[GGA-PBEsol] Si2Se (space group Cmcm, no. 63): atomic volume = 22.7 Å^3/atom